Calculations on AgBeCdInPo4 (space group I-4) with r2SCAN, harmonic yield a min. optical phonon freq. at Γ (DFT-r2SCAN, neg. if imag.) of 29 cm^-1, a r2SCAN frequency of the highest-lying Γ phonon before the LO-TO correction of 400 cm^-1, a lowest r2SCAN vibrational frequency among modes that double the unit cell (negative for an imaginary mode) of 21 cm^-1, a largest-magnitude imaginary frequency in the r2SCAN phonon spectrum (shown as negative, 0 if none) of 0 cm^-1, an upper limit of the r2SCAN phonon spectrum of 407 cm^-1 and a mode-averaged phonon frequency ω_avg from the r2SCAN meta-GGA of 118 cm^-1.

With r2SCAN, harmonic, we obtain for fluorapatite (calcium fluoride phosphate) a min. optical phonon freq. at Γ (DFT-r2SCAN, neg. if imag.) of 31 cm^-1, a r2SCAN frequency of the highest-lying Γ phonon before the LO-TO correction of 1133 cm^-1, a lowest r2SCAN vibrational frequency among modes that double the unit cell (negative for an imaginary mode) of 29 cm^-1, a largest-magnitude imaginary frequency in the r2SCAN phonon spectrum (shown as negative, 0 if none) of 0 cm^-1, an upper limit of the r2SCAN phonon spectrum of 1133 cm^-1 and a mode-averaged phonon frequency ω_avg from the r2SCAN meta-GGA of 438 cm^-1.

With r2SCAN, harmonic, we obtain for AcGaO3 (space group Pm-3m) a min. optical phonon freq. at Γ (DFT-r2SCAN, neg. if imag.) of 125 cm^-1, a r2SCAN frequency of the highest-lying Γ phonon before the LO-TO correction of 590 cm^-1, a lowest r2SCAN vibrational frequency among modes that double the unit cell (negative for an imaginary mode) of -101 cm^-1, a largest-magnitude imaginary frequency in the r2SCAN phonon spectrum (shown as negative, 0 if none) of -101 cm^-1, an upper limit of the r2SCAN phonon spectrum of 741 cm^-1 and a frequency of the octahedral tilting phonon from r2SCAN (imaginary values given as negative) of -101 cm^-1.

Calculations on C14 Laves phase ScTc2 (space group P63/mmc) with r2SCAN, harmonic yield a min. optical phonon freq. at Γ (DFT-r2SCAN, neg. if imag.) of 93 cm^-1, a r2SCAN frequency of the highest-lying Γ phonon before the LO-TO correction of 302 cm^-1, a lowest r2SCAN vibrational frequency among modes that double the unit cell (negative for an imaginary mode) of 32 cm^-1, a largest-magnitude imaginary frequency in the r2SCAN phonon spectrum (shown as negative, 0 if none) of 0 cm^-1, an upper limit of the r2SCAN phonon spectrum of 302 cm^-1 and a mode-averaged phonon frequency ω_avg from the r2SCAN meta-GGA of 171 cm^-1.

Calculations on FeCoB2 (space group Pmc21) with r2SCAN, harmonic yield a min. optical phonon freq. at Γ (DFT-r2SCAN, neg. if imag.) of 212 cm^-1, a r2SCAN frequency of the highest-lying Γ phonon before the LO-TO correction of 766 cm^-1, a lowest r2SCAN vibrational frequency among modes that double the unit cell (negative for an imaginary mode) of 132 cm^-1, a largest-magnitude imaginary frequency in the r2SCAN phonon spectrum (shown as negative, 0 if none) of 0 cm^-1, an upper limit of the r2SCAN phonon spectrum of 781 cm^-1 and a mode-averaged phonon frequency ω_avg from the r2SCAN meta-GGA of 412 cm^-1.

Calculations on NaBaP (space group P-62m) (element: Ba) with r2SCAN+rVV10, harmonic yield a min. optical phonon freq. at Γ (DFT-r2SCAN, neg. if imag.) of 70 cm^-1, a r2SCAN frequency of the highest-lying Γ phonon before the LO-TO correction of 215 cm^-1, a lowest r2SCAN vibrational frequency among modes that double the unit cell (negative for an imaginary mode) of 47 cm^-1, a largest-magnitude imaginary frequency in the r2SCAN phonon spectrum (shown as negative, 0 if none) of 0 cm^-1, an upper limit of the r2SCAN phonon spectrum of 263 cm^-1 and a mode-averaged phonon frequency ω_avg from the r2SCAN meta-GGA of 141 cm^-1.

Calculations on Cs2HgSiTe4 (space group C2) with r2SCAN+rVV10, harmonic yield a min. optical phonon freq. at Γ (DFT-r2SCAN, neg. if imag.) of 14 cm^-1, a r2SCAN frequency of the highest-lying Γ phonon before the LO-TO correction of 351 cm^-1, a lowest r2SCAN vibrational frequency among modes that double the unit cell (negative for an imaginary mode) of 8 cm^-1, a largest-magnitude imaginary frequency in the r2SCAN phonon spectrum (shown as negative, 0 if none) of 0 cm^-1, an upper limit of the r2SCAN phonon spectrum of 361 cm^-1 and a mode-averaged phonon frequency ω_avg from the r2SCAN meta-GGA of 102 cm^-1.

Calculations on Co5Be3GeSi (space group R3m) with r2SCAN, harmonic yield a min. optical phonon freq. at Γ (DFT-r2SCAN, neg. if imag.) of 150 cm^-1, a r2SCAN frequency of the highest-lying Γ phonon before the LO-TO correction of 496 cm^-1, a lowest r2SCAN vibrational frequency among modes that double the unit cell (negative for an imaginary mode) of 84 cm^-1, a largest-magnitude imaginary frequency in the r2SCAN phonon spectrum (shown as negative, 0 if none) of 0 cm^-1, an upper limit of the r2SCAN phonon spectrum of 505 cm^-1 and a mode-averaged phonon frequency ω_avg from the r2SCAN meta-GGA of 320 cm^-1.

Calculations on La3BiThO4Te (space group P4mm) with r2SCAN, harmonic yield a min. optical phonon freq. at Γ (DFT-r2SCAN, neg. if imag.) of 33 cm^-1, a r2SCAN frequency of the highest-lying Γ phonon before the LO-TO correction of 522 cm^-1, a lowest r2SCAN vibrational frequency among modes that double the unit cell (negative for an imaginary mode) of 18 cm^-1, a largest-magnitude imaginary frequency in the r2SCAN phonon spectrum (shown as negative, 0 if none) of 0 cm^-1, an upper limit of the r2SCAN phonon spectrum of 541 cm^-1 and a mode-averaged phonon frequency ω_avg from the r2SCAN meta-GGA of 209 cm^-1.

Calculations on Ti2Os2Ir2ZnSi (space group R-3m) (element: Zn) with r2SCAN, harmonic yield a min. optical phonon freq. at Γ (DFT-r2SCAN, neg. if imag.) of 117 cm^-1, a r2SCAN frequency of the highest-lying Γ phonon before the LO-TO correction of 322 cm^-1, a lowest r2SCAN vibrational frequency among modes that double the unit cell (negative for an imaginary mode) of 64 cm^-1, a largest-magnitude imaginary frequency in the r2SCAN phonon spectrum (shown as negative, 0 if none) of 0 cm^-1, an upper limit of the r2SCAN phonon spectrum of 404 cm^-1 and a mode-averaged phonon frequency ω_avg from the r2SCAN meta-GGA of 203 cm^-1.

With r2SCAN, harmonic, we obtain for Cu9Be4AuSi4B2S20 (space group I-4) (element: Au) a min. optical phonon freq. at Γ (DFT-r2SCAN, neg. if imag.) of 29 cm^-1, a r2SCAN frequency of the highest-lying Γ phonon before the LO-TO correction of 629 cm^-1, a lowest r2SCAN vibrational frequency among modes that double the unit cell (negative for an imaginary mode) of 27 cm^-1, a largest-magnitude imaginary frequency in the r2SCAN phonon spectrum (shown as negative, 0 if none) of 0 cm^-1, an upper limit of the r2SCAN phonon spectrum of 636 cm^-1 and a mode-averaged phonon frequency ω_avg from the r2SCAN meta-GGA of 290 cm^-1.

With r2SCAN, harmonic, we obtain for Hf2ReB2 (space group P4/mbm) a min. optical phonon freq. at Γ (DFT-r2SCAN, neg. if imag.) of 118 cm^-1, a r2SCAN frequency of the highest-lying Γ phonon before the LO-TO correction of 630 cm^-1, a lowest r2SCAN vibrational frequency among modes that double the unit cell (negative for an imaginary mode) of 88 cm^-1, a largest-magnitude imaginary frequency in the r2SCAN phonon spectrum (shown as negative, 0 if none) of 0 cm^-1, an upper limit of the r2SCAN phonon spectrum of 630 cm^-1 and a mode-averaged phonon frequency ω_avg from the r2SCAN meta-GGA of 309 cm^-1.

Calculations on ThSiC2 (space group I-42d) with r2SCAN, harmonic yield a min. optical phonon freq. at Γ (DFT-r2SCAN, neg. if imag.) of 108 cm^-1, a r2SCAN frequency of the highest-lying Γ phonon before the LO-TO correction of 728 cm^-1, a lowest r2SCAN vibrational frequency among modes that double the unit cell (negative for an imaginary mode) of -67 cm^-1, a largest-magnitude imaginary frequency in the r2SCAN phonon spectrum (shown as negative, 0 if none) of -67 cm^-1 and an upper limit of the r2SCAN phonon spectrum of 763 cm^-1.

With r2SCAN+rVV10, harmonic, we obtain for GeOF2 (space group Pna21) (remark: relaxed again to a b axis 9% shorter than its try's) a min. optical phonon freq. at Γ (DFT-r2SCAN, neg. if imag.) of 25 cm^-1, a r2SCAN frequency of the highest-lying Γ phonon before the LO-TO correction of 957 cm^-1, a lowest r2SCAN vibrational frequency among modes that double the unit cell (negative for an imaginary mode) of 18 cm^-1, a largest-magnitude imaginary frequency in the r2SCAN phonon spectrum (shown as negative, 0 if none) of 0 cm^-1, an upper limit of the r2SCAN phonon spectrum of 986 cm^-1 and a mode-averaged phonon frequency ω_avg from the r2SCAN meta-GGA of 357 cm^-1.

With r2SCAN, harmonic, we obtain for orthorhombic dicobalt phosphide a min. optical phonon freq. at Γ (DFT-r2SCAN, neg. if imag.) of 113 cm^-1, a r2SCAN frequency of the highest-lying Γ phonon before the LO-TO correction of 475 cm^-1, a lowest r2SCAN vibrational frequency among modes that double the unit cell (negative for an imaginary mode) of 73 cm^-1, a largest-magnitude imaginary frequency in the r2SCAN phonon spectrum (shown as negative, 0 if none) of 0 cm^-1, an upper limit of the r2SCAN phonon spectrum of 489 cm^-1 and a mode-averaged phonon frequency ω_avg from the r2SCAN meta-GGA of 263 cm^-1.

With r2SCAN+rVV10, harmonic, we obtain for MgBe4Se4S (space group R3m) (element: Mg) a min. optical phonon freq. at Γ (DFT-r2SCAN, neg. if imag.) of 51 cm^-1, a r2SCAN frequency of the highest-lying Γ phonon before the LO-TO correction of 607 cm^-1, a lowest r2SCAN vibrational frequency among modes that double the unit cell (negative for an imaginary mode) of 24 cm^-1, a largest-magnitude imaginary frequency in the r2SCAN phonon spectrum (shown as negative, 0 if none) of 0 cm^-1, an upper limit of the r2SCAN phonon spectrum of 620 cm^-1 and a mode-averaged phonon frequency ω_avg from the r2SCAN meta-GGA of 309 cm^-1.

Calculations on PbBiCuTe3 (space group Pnma) with r2SCAN, harmonic yield a min. optical phonon freq. at Γ (DFT-r2SCAN, neg. if imag.) of 9 cm^-1, a r2SCAN frequency of the highest-lying Γ phonon before the LO-TO correction of 157 cm^-1, a lowest r2SCAN vibrational frequency among modes that double the unit cell (negative for an imaginary mode) of 5 cm^-1 and an upper limit of the r2SCAN phonon spectrum of 158 cm^-1.

With r2SCAN, harmonic, we obtain for Ta7Re4B4 (space group Immm) a min. optical phonon freq. at Γ (DFT-r2SCAN, neg. if imag.) of 53 cm^-1, a r2SCAN frequency of the highest-lying Γ phonon before the LO-TO correction of 638 cm^-1, a lowest r2SCAN vibrational frequency among modes that double the unit cell (negative for an imaginary mode) of 26 cm^-1, a largest-magnitude imaginary frequency in the r2SCAN phonon spectrum (shown as negative, 0 if none) of 0 cm^-1, an upper limit of the r2SCAN phonon spectrum of 686 cm^-1 and a mode-averaged phonon frequency ω_avg from the r2SCAN meta-GGA of 280 cm^-1.

Calculations on TiSb2 (space group I4/mcm) (element: Sb) with r2SCAN+rVV10, harmonic yield a min. optical phonon freq. at Γ (DFT-r2SCAN, neg. if imag.) of 84 cm^-1, a r2SCAN frequency of the highest-lying Γ phonon before the LO-TO correction of 284 cm^-1, a lowest r2SCAN vibrational frequency among modes that double the unit cell (negative for an imaginary mode) of 71 cm^-1, a largest-magnitude imaginary frequency in the r2SCAN phonon spectrum (shown as negative, 0 if none) of 0 cm^-1, an upper limit of the r2SCAN phonon spectrum of 285 cm^-1 and a mode-averaged phonon frequency ω_avg from the r2SCAN meta-GGA of 157 cm^-1.

Calculations on Na2Li2NbO4 (space group P2/c) with r2SCAN+rVV10, harmonic yield a min. optical phonon freq. at Γ (DFT-r2SCAN, neg. if imag.) of 48 cm^-1, a r2SCAN frequency of the highest-lying Γ phonon before the LO-TO correction of 790 cm^-1, a lowest r2SCAN vibrational frequency among modes that double the unit cell (negative for an imaginary mode) of 8 cm^-1, a largest-magnitude imaginary frequency in the r2SCAN phonon spectrum (shown as negative, 0 if none) of 0 cm^-1, an upper limit of the r2SCAN phonon spectrum of 790 cm^-1 and a mode-averaged phonon frequency ω_avg from the r2SCAN meta-GGA of 327 cm^-1.

Calculations on aluminum arsenate (AlAsO4) (space group Cmmm) with r2SCAN, harmonic yield a min. optical phonon freq. at Γ (DFT-r2SCAN, neg. if imag.) of 182 cm^-1, a r2SCAN frequency of the highest-lying Γ phonon before the LO-TO correction of 855 cm^-1, a lowest r2SCAN vibrational frequency among modes that double the unit cell (negative for an imaginary mode) of 149 cm^-1, a largest-magnitude imaginary frequency in the r2SCAN phonon spectrum (shown as negative, 0 if none) of 0 cm^-1, an upper limit of the r2SCAN phonon spectrum of 928 cm^-1 and a mode-averaged phonon frequency ω_avg from the r2SCAN meta-GGA of 489 cm^-1.

Calculations on Zr4MoN2 (space group I4/mmm) with r2SCAN, harmonic yield a min. optical phonon freq. at Γ (DFT-r2SCAN, neg. if imag.) of 93 cm^-1, a r2SCAN frequency of the highest-lying Γ phonon before the LO-TO correction of 455 cm^-1, a lowest r2SCAN vibrational frequency among modes that double the unit cell (negative for an imaginary mode) of 37 cm^-1, a largest-magnitude imaginary frequency in the r2SCAN phonon spectrum (shown as negative, 0 if none) of 0 cm^-1, an upper limit of the r2SCAN phonon spectrum of 494 cm^-1 and a mode-averaged phonon frequency ω_avg from the r2SCAN meta-GGA of 252 cm^-1.

With r2SCAN, harmonic, we obtain for Sc2Au3Al5 (space group Cmc21) (element: Al) a min. optical phonon freq. at Γ (DFT-r2SCAN, neg. if imag.) of 45 cm^-1, a r2SCAN frequency of the highest-lying Γ phonon before the LO-TO correction of 355 cm^-1, a lowest r2SCAN vibrational frequency among modes that double the unit cell (negative for an imaginary mode) of 28 cm^-1, a largest-magnitude imaginary frequency in the r2SCAN phonon spectrum (shown as negative, 0 if none) of 0 cm^-1, an upper limit of the r2SCAN phonon spectrum of 355 cm^-1 and a mode-averaged phonon frequency ω_avg from the r2SCAN meta-GGA of 195 cm^-1.

With r2SCAN, harmonic, we obtain for trinickel silicide (Ni3Si) (space group Pm-3m) (element: Ni) a min. optical phonon freq. at Γ (DFT-r2SCAN, neg. if imag.) of 211 cm^-1, a r2SCAN frequency of the highest-lying Γ phonon before the LO-TO correction of 338 cm^-1, a lowest r2SCAN vibrational frequency among modes that double the unit cell (negative for an imaginary mode) of 69 cm^-1, a largest-magnitude imaginary frequency in the r2SCAN phonon spectrum (shown as negative, 0 if none) of 0 cm^-1, an upper limit of the r2SCAN phonon spectrum of 358 cm^-1 and a mode-averaged phonon frequency ω_avg from the r2SCAN meta-GGA of 233 cm^-1.

With r2SCAN, harmonic, we obtain for Cr3Al2Ge4 (space group Fdd2) a min. optical phonon freq. at Γ (DFT-r2SCAN, neg. if imag.) of 97 cm^-1, a r2SCAN frequency of the highest-lying Γ phonon before the LO-TO correction of 368 cm^-1, a lowest r2SCAN vibrational frequency among modes that double the unit cell (negative for an imaginary mode) of 67 cm^-1, a largest-magnitude imaginary frequency in the r2SCAN phonon spectrum (shown as negative, 0 if none) of 0 cm^-1, an upper limit of the r2SCAN phonon spectrum of 368 cm^-1 and a mode-averaged phonon frequency ω_avg from the r2SCAN meta-GGA of 200 cm^-1.

Calculations on CuGaGe2P4 (space group P-42m) with r2SCAN+rVV10, harmonic yield a min. optical phonon freq. at Γ (DFT-r2SCAN, neg. if imag.) of 107 cm^-1, a r2SCAN frequency of the highest-lying Γ phonon before the LO-TO correction of 394 cm^-1, a lowest r2SCAN vibrational frequency among modes that double the unit cell (negative for an imaginary mode) of 77 cm^-1, a largest-magnitude imaginary frequency in the r2SCAN phonon spectrum (shown as negative, 0 if none) of 0 cm^-1, an upper limit of the r2SCAN phonon spectrum of 412 cm^-1 and a mode-averaged phonon frequency ω_avg from the r2SCAN meta-GGA of 253 cm^-1.

Calculations on RuZn5 (space group I4) (element: Zn) with r2SCAN, harmonic yield a min. optical phonon freq. at Γ (DFT-r2SCAN, neg. if imag.) of 23 cm^-1, a r2SCAN frequency of the highest-lying Γ phonon before the LO-TO correction of 254 cm^-1, a lowest r2SCAN vibrational frequency among modes that double the unit cell (negative for an imaginary mode) of -4 cm^-1 and an upper limit of the r2SCAN phonon spectrum of 254 cm^-1.

Calculations on lithium hexafluorostannate (Li2SnF6) (space group P-31m) (element: Sn) with r2SCAN, harmonic yield a min. optical phonon freq. at Γ (DFT-r2SCAN, neg. if imag.) of 175 cm^-1, a r2SCAN frequency of the highest-lying Γ phonon before the LO-TO correction of 572 cm^-1, a lowest r2SCAN vibrational frequency among modes that double the unit cell (negative for an imaginary mode) of 90 cm^-1, a largest-magnitude imaginary frequency in the r2SCAN phonon spectrum (shown as negative, 0 if none) of 0 cm^-1, an upper limit of the r2SCAN phonon spectrum of 630 cm^-1 and a mode-averaged phonon frequency ω_avg from the r2SCAN meta-GGA of 311 cm^-1.

With r2SCAN, harmonic, we obtain for Ca3ReN3 (space group Cmcm) a min. optical phonon freq. at Γ (DFT-r2SCAN, neg. if imag.) of 99 cm^-1, a r2SCAN frequency of the highest-lying Γ phonon before the LO-TO correction of 828 cm^-1, a lowest r2SCAN vibrational frequency among modes that double the unit cell (negative for an imaginary mode) of 73 cm^-1, a largest-magnitude imaginary frequency in the r2SCAN phonon spectrum (shown as negative, 0 if none) of 0 cm^-1, an upper limit of the r2SCAN phonon spectrum of 828 cm^-1 and a mode-averaged phonon frequency ω_avg from the r2SCAN meta-GGA of 298 cm^-1.

Calculations on NaF3 (space group P-3c1) with r2SCAN, harmonic yield a min. optical phonon freq. at Γ (DFT-r2SCAN, neg. if imag.) of -25 cm^-1, a r2SCAN frequency of the highest-lying Γ phonon before the LO-TO correction of 596 cm^-1, a lowest r2SCAN vibrational frequency among modes that double the unit cell (negative for an imaginary mode) of 37 cm^-1, a largest-magnitude imaginary frequency in the r2SCAN phonon spectrum (shown as negative, 0 if none) of -25 cm^-1 and an upper limit of the r2SCAN phonon spectrum of 620 cm^-1.

With r2SCAN, harmonic, we obtain for NiPtP4 (space group P21/c) (element: Pt) a min. optical phonon freq. at Γ (DFT-r2SCAN, neg. if imag.) of 126 cm^-1, a r2SCAN frequency of the highest-lying Γ phonon before the LO-TO correction of 514 cm^-1, a lowest r2SCAN vibrational frequency among modes that double the unit cell (negative for an imaginary mode) of 90 cm^-1, a largest-magnitude imaginary frequency in the r2SCAN phonon spectrum (shown as negative, 0 if none) of 0 cm^-1, an upper limit of the r2SCAN phonon spectrum of 531 cm^-1 and a mode-averaged phonon frequency ω_avg from the r2SCAN meta-GGA of 303 cm^-1.

Calculations on LiLa2AuO6 (space group P21/c) (element: Au) with r2SCAN, harmonic yield a min. optical phonon freq. at Γ (DFT-r2SCAN, neg. if imag.) of 74 cm^-1, a r2SCAN frequency of the highest-lying Γ phonon before the LO-TO correction of 615 cm^-1, a lowest r2SCAN vibrational frequency among modes that double the unit cell (negative for an imaginary mode) of 55 cm^-1, a largest-magnitude imaginary frequency in the r2SCAN phonon spectrum (shown as negative, 0 if none) of 0 cm^-1, an upper limit of the r2SCAN phonon spectrum of 654 cm^-1 and a mode-averaged phonon frequency ω_avg from the r2SCAN meta-GGA of 318 cm^-1.